bare β-Si3N4(0001), F atom (bonded to C; F-C 1.33 Å; one of 6 alike) of intact adsorbed octafluorocyclobutane, coverage 0.67 per nm² / PBEsol ΔSCF on r2SCAN+rVV10 geometries (remark: its lab check passed, but had no case like this; the surface is metastable, as it has a lower form; at best metastable, as a reacted form is lower; less sure, as electrons probably drifted into a level that the hole pulls down) / BE(F 1s) relative to E_vac of the surface prior to adsorption (single-line experimental calibration): 694.53 eV
clean α-Al2O3(0001) slab, F atom (bonded to Si, and to Al of the surface) of intact adsorbed SiF2, surface coverage 0.73 nm⁻² / r2SCAN ΔSCF on r2SCAN+rVV10 geometries (remark: its lab check passed, but had no case like this; partly dissociated, with a bond stretched by over 18%; at best metastable, as a reacted form is lower) / BE(F 1s) relative to E_vac of the surface prior to adsorption (single-line experimental calibration): 691.77 eV
Si0.5Ge0.5(100)(2×1) surface with one hydrogen atom bonded to each end of every dimer, F atom (in F5W; bonded to W; one of 5 alike) of the adsorbed product of the step Si-H* + WF6 → Si-WF5* + HF, surface coverage 0.82 nm⁻² / HSE06 ΔSCF on r2SCAN+rVV10 geometries (remark: its lab check passed, but had no case like this; one random arrangement of the alloy; the product may have lower forms; less sure, as electrons probably drifted into a level that the hole pulls down) / BE(F 1s) relative to E_vac of the surface prior to adsorption (single-line experimental calibration): 689.71 eV
amorphous Al2O3 on amorphous InGaZn4O7, added F atom (bonded to 1 Al at 1.84 Å; 2.1 Å into the amorphous Al2O3 from the interface) at an O vacancy with added F (charge +1; 2.1 Å into the amorphous Al2O3 from the interface) in a stack / PBEsol ΔSCF on HSE06 geometries (remark: atoms' shifts narrowly missed their lab check; one small model of the interface) / core-level F 1s binding energy (on a scale that puts the mean O 1s line of the amorphous Al2O3 at 531 eV, calibrated to one measured line of each element): 685.70 eV
bare hexagonal La2O3(0001), F atom (bonded to 3 La of the surface; F-surface La 2.38 to 2.65 Å) of reacted hexafluorobutadiene (split into 3 × F (on La) and C4F3 (on La and O)), coverage 0.83 per nm² / HSE06 ΔSCF on r2SCAN+rVV10 geometries (remark: its lab check passed, but had no case like this; other products may be lower; a little less sure, as it converged slowly) / BE(F 1s) relative to E_vac of the surface prior to adsorption (single-line experimental calibration): 688.86 eV
hydroxylated rutile SnO2(110) with 4.7 terminal and 4.7 bridging OH per nm², F atom (in F5W; bonded to W) of the adsorbed product of the step O-H* + WF6 → O-WF5* + HF, surface coverage 0.78 nm⁻² / HSE06 ΔSCF on r2SCAN+rVV10 geometries (remark: its lab check passed, but had no case like this; the product may have lower forms; less sure, as electrons probably drifted into a level that the hole pulls down) / BE(F 1s) relative to E_vac of the surface prior to adsorption (single-line experimental calibration): 690.33 eV
pristine Cu(111), F atom (bonded to Nb; F-Nb 1.84 Å) of intact adsorbed NbF5, surface coverage 1.14 nm⁻² / PBEsol ΔSCF on r2SCAN+rVV10 geometries (remark: its lab check passed, but had no case like this; a charge-transfer final state, so the main line may lie higher) / F 1s binding energy (referenced to the Fermi level, calibrated to one measured line): 685.41 eV
clean m-HfO2(-111), F atom (in F5W; bonded to W, and to Hf of the surface; F-W 2.13 Å, F-surface Hf 2.17 Å) of the adsorbed product of the step WF6 → WF5* + F*, surface coverage 0.76 nm⁻² / PBEsol ΔSCF on r2SCAN+rVV10 geometries (remark: its lab check passed, but had no case like this; the product may have lower forms) / BE(F 1s) relative to E_vac of the surface prior to adsorption (single-line experimental calibration): 690.35 eV
bare (10-10) facet of hexagonal wurtzite ZnO, F atom (in F4W; bonded to W; one of 3 alike) of the adsorbed product of the step WF5* → WF4* + F* (earlier: WF6 dissociates at its bond to F), surface coverage 0.75 nm⁻² / r2SCAN ΔSCF on r2SCAN+rVV10 geometries (remark: its lab check passed, but had no case like this; the product may have lower forms; less sure, as electrons probably drifted into a level that the hole pulls down) / BE(F 1s) relative to E_vac of the surface prior to adsorption (single-line experimental calibration): 690.52 eV
AlN (0001) face with adsorbed fluorine (F/top-layer Al atomic ratio = 0.75), F atom (bonded to W; F-W 1.80 Å; one of 3 alike) of intact adsorbed WF6, surface coverage 1.00 nm⁻² / PBEsol ΔSCF on r2SCAN+rVV10 geometries (remark: its lab check passed, but had no case like this; the slab has an unscreened polarization field; the slab's own field lowers the top's lines by roughly 0.55 eV against the substrate's; a bond of the surface opens; less sure, as electrons probably drifted into a level that the hole pulls down) / BE(F 1s) relative to E_vac of the surface prior to adsorption (single-line experimental calibration): 693.21 eV
OH/H-terminated Ge(100)-(2×1) (one of each per dimer, all OH on the same side of the dimer row), F atom (bonded to Ge of the surface) of reacted XeF2 (split into Xe (with no bond to the surface) and 2 × F (on Ge)), surface coverage 0.78 nm⁻² / r2SCAN ΔSCF on r2SCAN+rVV10 geometries (remark: its lab check passed, but had no case like this; other products may be lower) / BE(F 1s) relative to E_vac of the surface prior to adsorption (single-line experimental calibration): 689.32 eV
single-layer WSe2 with an amorphous HfO2 overlayer, added F atom (bonded to 1 Hf at 1.92 Å; 0.1 Å into the monolayer WSe2 from the interface) at a Se vacancy with added 2 F (charge -1; spin moment 1 μB; 1.3 Å into the monolayer WSe2 from the interface) in a stack / HSE06 ΔSCF on HSE06+D3(BJ) geometries (remark: atoms' shifts narrowly missed their lab check; one small model of the interface; the mean of any spin-split line) / F 1s binding energy referenced to the valence band maximum of monolayer WSe2, single-line calibrated: 682.95 eV
4H-SiC/SiO2 heterostructure formed on the polar faces, added F atom (bonded to 1 C at 1.42 Å; 0.5 Å into the amorphous SiO2 from the interface at the C face (000-1) of 4H-SiC) at a C dangling bond (backed by three Si) with added F (charge 0; 0.2 Å into the 4H-SiC from the interface at the C face (000-1) of 4H-SiC) in a stack / r2SCAN ΔSCF on HSE06 geometries (remark: atoms' shifts narrowly missed their lab check; one small model of the interface) / F 1s CEBE (zero at EV of 4H-SiC, scale calibrated to one measured line): 684.67 eV
bare InP(110), F atom (bonded to P of the surface) of reacted SF6 (split into F3S (with no bond to the surface), 2 × F (on In) and F (on P)), coverage 0.68 per nm² / HSE06 ΔSCF on r2SCAN+rVV10 geometries (remark: its lab check passed, but had no case like this; other products may be lower) / BE(F 1s) relative to E_vac of the surface prior to adsorption (single-line experimental calibration): 690.72 eV
bare cubic TaN(100), distorted, F atom (bonded to C; F-C 1.35 Å; one of 2 alike) of intact adsorbed hexafluorobutadiene, coverage 0.65 per nm² / PBEsol ΔSCF on r2SCAN+rVV10 geometries (remark: its lab check passed, but had no case like this; the thin slab distorts; the surface is metastable, as it has a lower form; the slab is probably too thin, so it may be 0.4 eV off; at best metastable, as a reacted form is lower) / F 1s binding energy (referenced to the Fermi level, calibrated to one measured line): 687.17 eV
bare In0.5Ga0.5As (110) substrate, F atom (bonded to As of the surface) of reacted XeF2 (split into Xe (with no bond to the surface), F (on Ga) and F (on As)), surface coverage 0.69 nm⁻² / r2SCAN ΔSCF on r2SCAN+rVV10 geometries (remark: its lab check passed, but had no case like this; the alloy is an ordered stand-in; other products may be lower) / BE(F 1s) relative to E_vac of the surface prior to adsorption (single-line experimental calibration): 689.26 eV
Cl/Si(100)-(2×1) (1 ML, one Cl per dimer atom), F atom (bonded to Si of the surface; 2.0 Å below the adsorbate-free surface's top heavy atom) of reacted SF4 (split into F2S (with no bond to the surface) and 2 × F (on Si)), surface coverage 0.85 nm⁻² / PBEsol ΔSCF on r2SCAN+rVV10 geometries (remark: its lab check passed, but had no case like this; other products may be lower) / BE(F 1s) relative to E_vac of the surface prior to adsorption (single-line experimental calibration): 691.00 eV
pristine anatase TiO2(101), F atom (bonded to 2 Ti of the surface) of reacted NF3 (split into NO (with O from the slab, with no bond to the surface) and 3 × F (on Ti)), surface coverage 0.86 nm⁻² / r2SCAN ΔSCF on r2SCAN+rVV10 geometries (remark: its lab check passed, but had no case like this; other products may be lower) / BE(F 1s) relative to E_vac of the surface prior to adsorption (single-line experimental calibration): 690.53 eV
(2×2)-O_hcp/Ru(0001) at θ_O = 0.25, F atom (in F5W; bonded to W; F-W 1.87 Å) of the adsorbed product of the step WF6 → WF5* + F*, surface coverage 0.99 nm⁻² / r2SCAN ΔSCF on r2SCAN+rVV10 geometries (remark: its lab check passed, but had no case like this; the product may have lower forms) / F 1s binding energy (referenced to the Fermi level, calibrated to one measured line): 684.13 eV
bare (001) surface of C54-TiSi2, F atom (bonded to Si) of intact adsorbed SiF2, surface coverage 0.64 nm⁻² / r2SCAN ΔSCF on r2SCAN+rVV10 geometries (remark: its lab check passed, but had no case like this; the thin slab distorts; the surface is metastable, as it has a lower form; a bond of the surface opens) / F 1s binding energy (referenced to the Fermi level, calibrated to one measured line): 686.00 eV
4H-SiC(0001), with one H on each top Si atom, F atom (in HF, which has no bond to the surface; bonded to H; donating an H bond to F) of reacted F2 (split into F (on Si) and HF (with H from the slab, with no bond to the surface)), coverage 1.02 per nm² / HSE06 ΔSCF on r2SCAN+rVV10 geometries (remark: other products may be lower) / BE(F 1s) relative to E_vac of the surface prior to adsorption (single-line experimental calibration): 691.49 eV
bare Al(111), F atom (in F5W; bonded to W; F-W 1.90 Å) of the adsorbed product of the step WF6 → WF5* + F*, coverage 0.91 per nm² / r2SCAN ΔSCF on r2SCAN+rVV10 geometries (remark: its lab check passed, but had no case like this; the product may have lower forms) / F 1s binding energy (referenced to the Fermi level, calibrated to one measured line): 683.10 eV
GaN(10-10), with one F on each top Ga and one H on each top N, surface F atom (bonded to Ga, and to Hf of the adsorbate; 0.2 Å above the adsorbate-free surface's top heavy atom; one of 2 alike) beside reacted Hf(NMe2)4 (turned into C8H25HfN4 (with H from the slab, on F)), surface coverage 1.01 nm⁻² / HSE06 ΔSCF on r2SCAN+rVV10 geometries (remark: its lab check passed, but had no case like this; other products may be lower) / BE(F 1s) relative to E_vac of the surface prior to adsorption (single-line experimental calibration): 691.87 eV
clean m-ZrO2(-111), F atom (bonded to N; one of 3 alike) of intact adsorbed NF3, surface coverage 0.75 nm⁻² / PBEsol ΔSCF on r2SCAN+rVV10 geometries (remark: its lab check passed, but had no case like this; at best metastable, as a reacted form is lower; less sure, as electrons probably drifted into a level that the hole pulls down) / BE(F 1s) relative to E_vac of the surface prior to adsorption (single-line experimental calibration): 693.71 eV
amorphous HfO2 on amorphous SiO2, added F atom (bonded to 2 Hf at 2.12 to 2.18 Å with an angle of 109°; 1.0 Å into the amorphous HfO2 from the interface) at an O vacancy with added 2 F (charge 0; 0.5 Å into the amorphous HfO2 from the interface) in a stack / r2SCAN ΔSCF on HSE06 geometries (remark: atoms' shifts narrowly missed their lab check; one small model of the interface; includes a wider rearrangement of the stack) / F 1s photoelectron binding energy Eb (from the a-HfO2 valence-band top, scale anchored to one experimental line): 682.62 eV